Calculated properties

r²SCAN+rVV10 run on anatase-phase TiO₂ doped with 3 Ti-site and 1 interstitial Sc per 16-formula-unit cell, energetically preferred among sampled configurations, mechanically free (remark: this method missed its lab check; the rutile cell can't hold a distortion that may lower it; these methods wrongly put other TiO2 phases below rutile) finished: relative energy (rutile = 0) = 22.5 meV per formula unit
r²SCAN+rVV10//rev-vdW-DF2 run on the reaction AlH(CH3)2Cl* + TaCl4* → Al(CH3)2Cl* + TaHCl4* on Al-terminated Al3Ta(110) (remark: the same calculation in rev-vdW-DF2 missed its lab check; the program warned about an electronic state; the barrier may be too low, as DFT didn't follow the whole path; a much lower path may exist) finished: barrier height from the separately adsorbed reactants = 1.64 eV
LAK on r²SCAN geometries run on a-InGaZnO₄, O atom (bonded to 1 In, 1 Ga and 2 Zn; 3.08 Å from the defect) at an O vacancy (charge 0; the missing O was bonded to 2 In, 1 Ga and 1 Zn; nearest metals In at 1.8 Å, Zn at 1.9 Å, Ga at 2.2 Å, In at 2.7 Å and Zn at 3.2 Å) (remark: such values missed their lab check; a learned potential made the glass; the sign means little, as η is near 1) finished: ¹⁷O quadrupole coupling C_Q (eQV_zz/h) = -2.09 MHz
harmonic transition-state theory on r²SCAN+rVV10//rev-vdW-DF2 run on the reaction CH2N* → HCN* + H* on Si-terminated HfSi(210) (axes b < c < a) (remark: the same calculation in rev-vdW-DF2 missed its lab check on barriers) finished: log10(k_1/s⁻¹), forward step, T = 200 °C = 1.2, log10(k_1/s⁻¹), forward step, T = 300 °C = 3.4, log10(k_1/s⁻¹), forward step, T = 400 °C = 4.9, log10 of the reverse rate constant in s⁻¹ at 300 °C, per site at unit coverages = 7.7
optB88-vdW//rev-vdW-DF2 run on CNC(CH₂)NC* dissociation into CH₂CNC* and CN* on Ru(0001) with 7.9 preadsorbed CH per nm², in-plane cell area 1.02 nm² (remark: the same calculation in rev-vdW-DF2 missed its lab check on clean surfaces' barriers; the layer rearranges into a lower form than its reference; the layer has a lower arrangement that the search missed; counts from the reactant's rearranged layer) finished: activation energy (E_a) relative to the adsorbed reactant state = 1.21 eV, activation barrier for the back reaction starting from separately adsorbed products = 1.08 eV
ωB97M-V//ωB97X-D3(BJ) run on gaseous SnH2(OiPr), name: dihydrido(isopropoxo)tin (remark: not checked against measurements) finished: ionization energy (adiabatic) = 7.13 eV
CCSD(T)//PBE0-D3(BJ) run on gas-phase reaction Cr(CO)5(py) → Cr(CO)4(py) + CO, py: pyridine finished: bond-breaking enthalpy at 298 K = 151.4 kJ/mol
B2GP-PLYP-D3(BJ)//ωB97X-D3(BJ) run on gas-phase dissociative ionization e⁻ + SrMe → Sr⁺ + CH3 + 2 e⁻ (remark: not checked against measurements) finished: 0 K thermochemical threshold energy = 7.01 eV
B2GP-PLYP-D3(BJ)//ωB97X-D3(BJ) run on process MoF₄(g) + e⁻ → MoF₃(g) + F⁺(g) + 2e⁻ (remark: not checked against measurements) finished: 0 K thermochemical threshold energy = 21.88 eV
r²SCAN+rVV10 run on isolated slab with 8 metal-atom layers built from bulk P21/c ZrO₂ in the (1̄01) orientation, 5 H₂O(ads) per side per cell, cell area 35 Å² (remark: not checked against measurements) finished: formation energy relative to monoclinic P21/c bulk and gas-phase H₂O at 0 K = -249.9 meV per cation
DFT (LDA) run on polar orthorhombic (Pca21) ZrO2 with N on 3.12% of the anion sites and compensating vacancies on 1.56% of the O sites, (001) film at -2% biaxial strain, Zr32O61N2 cell, single domain, axis 1 the long one and 3 along the polarization as counted from fluorite (remark: not checked against measurements; functionals disagree widely) finished: d33,eff of a clamped film along the film normal = -1.91 pm/V
DFT-r2SCAN run on zircon-type hafnium silicate, boron dopant on a silicon site, charge -1, atom: O with 1 B at 1.51 Å and 2 Hf at 2.11 to 2.19 Å, 1.5 Å from the defect finished: O Bader charge q (ground state) = -1.42 e, defect-induced change in the Bader charge on oxygen = 0.06 e
scalar-relativistic Hartree-Fock run on two-atom system of uncharged Ge and Nb in free space, lowest state identified, atoms colliding head-on, vs. initial relative kinetic energy (remark: not checked against measurements) finished: turning-point distance for a collision energy of 1000 eV = 0.616 Å, turning-point distance for a collision energy of 3000 eV = 0.4388 Å
DFT-r2SCAN run on cuprite (cuprous oxide), interstitial sodium (remark: a lower state may be missing) finished: number of unpaired electrons per defect of charge +1 = 0.0, number of unpaired electrons per defect of charge 0 = 1, Na local moment for q = 0 (PAW sphere) = 0.00 μB
DFT-r2SCAN run on substitutional S on the Ru site at the RuAl(110)/Ti(0001) coincidence interface, substituting on the most open Ru site, one solute atom per 1.26 nm², matched at 10:18 surface cells, rotated by 5.3°, Ti strained by -2.2% and -4.2% (remark: not checked against measurements; an idealized interface, with no sites tried inside the Ti; the solute relaxes over 1 Å off that site) finished: impurity segregation energy with respect to a substitutional lattice site in bulk RuAl (negative if bound) = -1.17 eV
rev-vdW-DF2//r²SCAN+rVV10 run on otherwise clean Si(001)-2×1, calculated in a cell of four dimers, reaction Cl* + H* → HCl(g) (recombinative desorption) at the two atoms of one dimer (Si-Cl and Si-H), A = 1.18 nm² per surface cell (remark: r2SCAN+rVV10 missed its lab check on barriers; no saddle was found) finished: activation energy E_a = 2.66 eV
transition-state theory on r²SCAN+rVV10 run on clean TiN (100) facet, reaction [C4H9S]* + TiCl4 → Cl* + [C4H9S]TiCl3 at a full inhibitor layer of butanethiol (bound by BuSH → C4H9S* + ½ H2; 5.6 per nm²), less one molecule per cell,, surface cell area 1.78 nm², p = 10 Pa (remark: not checked against measurements; from a constrained structure, not a true saddle; its electronic state is in doubt; the reference layer relaxed to a lower form; with estimated vibrations) finished: log10 of the net rate per site in s⁻¹ at 150 °C, for this reaction in the absence of competing ones = -7.1, log10 of the net rate per site in s⁻¹ at 250 °C, for this reaction in the absence of competing ones = -6.0, log10 of the net rate per site in s⁻¹ at 350 °C, for this reaction in the absence of competing ones = -5.2
PBEsol ΔSCF on r²SCAN geometries run on alpha-Al2O3 in R-3c, vacancy of O next to a vacancy of O, charge 0, atom: O with 4 Al at 1.85 to 1.99 Å, 2.5 Å from the defect (remark: such values missed their lab check) finished: O 1s XPS chemical shift relative to the defect-free host = -0.17 eV
ωB97X-V run on transition structure for W(CH₃O)(OH)F₄ formation by gas-phase addition of CH₃OH to WOF₄, on the singlet potential energy surface finished: abs(ν_imag) = 1441 1/cm, q_Hirshfeld (first reactant fragment) = -0.12 e
HSE06 (partly with r²SCAN force constants) + T-matrix and Boltzmann transport run on β-silicon nitride, germanium dopant on a silicon site, charge state 0, defect concentration 1×10²⁰ cm⁻³, orientational average (remark: the same calculation in r2SCAN missed its lab check; this method makes the pure crystal's conductivity far too high) finished: κ_L (300 K, defect mass perturbation only) = 123 W m⁻¹ K⁻¹, lattice thermal conductivity at 300 K with defect scattering from force-constant changes only = 177 W m⁻¹ K⁻¹
r²SCAN+rVV10 run on bare (110) face of tungsten, inhibitor layer of hexamethyldisilazane (bound by SiMe3(NHSiMe3) → Si2C6H18N* + ½ H2), A = 1.48 nm² per cell (remark: this method missed its lab check on layers' densities and losses; a molecule has in effect broken; its electronic state is in doubt) finished: differential reaction energy per molecule between coverages of 2 and 2.7 nm⁻² = 0.18 eV
r²SCAN-D4//ωB97X-D3(BJ) run on the gas-phase dissociative ionization e⁻ + MoBr5 → MoBr4⁺ + Br + 2 e⁻ (remark: not checked against measurements) finished: 0 K thermochemical threshold energy = 9.65 eV
transition-state theory on r²SCAN+rVV10 run on bare GaAs(001)-β2(2×4), reaction SiH4(g) → SiH3* + H* (dissociative adsorption; SiH3 goes to the As atom and H to the Ga atom) at a threefold atom at the trench's edge and the dimer atom that it bears (bare Ga and bare As), A = 2.55 nm² per surface cell (remark: this method missed its lab check on barriers) finished: common logarithm of the barrier-crossing frequency per free site, in s⁻¹, from the gas at 1 Torr and 400 °C = -2.7, common logarithm of the barrier-crossing frequency per free site, in s⁻¹, from the gas at 1 Torr and 550 °C = -1.6, common logarithm of the barrier-crossing frequency per free site, in s⁻¹, from the gas at 1 Torr and 700 °C = -0.9, log₁₀ of the first-order rate constant for reaction from the adsorbed state, in s⁻¹, at 400 °C = 4.0, log₁₀ of the first-order rate constant for reaction from the adsorbed state, in s⁻¹, at 550 °C = 5.4, log₁₀ of the first-order rate constant for reaction from the adsorbed state, in s⁻¹, at 700 °C = 6.3
DFT-PBEsol run on cubic aluminum (Al) in Fm3̄m, type A step (close-packed edge, {100}-type riser) between (111) terraces, no reconstruction, monolayer-high, from the (335) vicinal surface with 9.0 Å wide terraces finished: drop in ledge energy per repeat length on geometry optimization = 26 meV, number of extra broken bonds per step period relative to the terraces (3.41 Å cutoff) = 2, period along the step edge = 2.84 Å, step height = 2.32 Å